Simulation summary

We ran ωB97M-V without VV10//ωB97X-D3(BJ) on gaseous B(CO) (name: carbonylboron) (remark: not checked against measurements) and found that its average static electronic dipole polarizability is 4.56 Å³. We ran ωB97M-V without VV10//ωB97X-D3(BJ) on gaseous Ti(SiCl3)Cl3 (name: trichloro(trichlorosilyl)titanium) (remark: not checked against measurements) and found that its average static electronic dipole polarizability is 21.8 Å³. When gaseous RhOCl (name: chlorooxorhodium) is calculated with ωB97M-V without VV10//ωB97X-D3(BJ) (remark: not checked against measurements), the average static electronic dipole polarizability is 7.87 Å³. We ran ωB97M-V without VV10//ωB97X-D3(BJ) on gaseous BCl2(OSiH3) (name: dichloro(siloxy)borane) (remark: not checked against measurements) and found that its average static electronic dipole polarizability is 10.5 Å³. We ran ωB97M-V without VV10//ωB97X-D3(BJ) on gaseous Nb(NMe2)2 (name: bis(dimethylamido)niobium) (remark: not checked against measurements) and found that its average static electronic dipole polarizability is 20.1 Å³. We ran ωB97M-V without VV10//ωB97X-D3(BJ) on gaseous SiFClBr (name: bromochlorofluorosilyl radical) (remark: not checked against measurements) and found that its average static electronic dipole polarizability is 9.38 Å³. We ran ωB97M-V without VV10//ωB97X-D3(BJ) on gaseous RuCpCl (name: chloro(cyclopentadienyl)ruthenium) (remark: not checked against measurements) and found that its average static electronic dipole polarizability is 14.5 Å³. When gaseous Ir(PF3) (name: (trifluorophosphine)iridium) is calculated with ωB97M-V without VV10//ωB97X-D3(BJ) (remark: not checked against measurements), the average static electronic dipole polarizability is 9.91 Å³. When gaseous Ru(OAc) (name: (acetato)ruthenium) is calculated with ωB97M-V without VV10//ωB97X-D3(BJ) (remark: not checked against measurements), the average static electronic dipole polarizability is 9.57 Å³. We ran ωB97M-V without VV10//ωB97X-D3(BJ) on gaseous CrBr (name: chromium monobromide) (remark: not checked against measurements) and found that its average static electronic dipole polarizability is 9.72 Å³. When gaseous Rh(MeCp)(CO)2 (name: dicarbonyl(methylcyclopentadienyl)rhodium) is calculated with ωB97M-V without VV10//ωB97X-D3(BJ) (remark: not checked against measurements), the average static electronic dipole polarizability is 19.2 Å³. When gaseous SiCl2Br (name: bromodichlorosilyl radical) is calculated with ωB97M-V without VV10//ωB97X-D3(BJ) (remark: not checked against measurements), the average static electronic dipole polarizability is 11.5 Å³. When gaseous Hf(NCO)2 (name: bis(isocyanato)hafnium) is calculated with ωB97M-V without VV10//ωB97X-D3(BJ) (remark: not checked against measurements), the average static electronic dipole polarizability is 16.7 Å³. We ran ωB97M-V without VV10//ωB97X-D3(BJ) on gaseous SiMe3(OiPr) (name: isopropoxytrimethylsilane) (remark: not checked against measurements) and found that its average static electronic dipole polarizability is 15.6 Å³. When gaseous MgEtCl (name: chloro(ethyl)magnesium) is calculated with ωB97M-V without VV10//ωB97X-D3(BJ) (remark: not checked against measurements), the average static electronic dipole polarizability is 9.87 Å³. We ran ωB97M-V without VV10//ωB97X-D3(BJ) on gaseous SiFBrI (name: bromofluoroiodosilyl radical) (remark: not checked against measurements) and found that its average static electronic dipole polarizability is 12.7 Å³.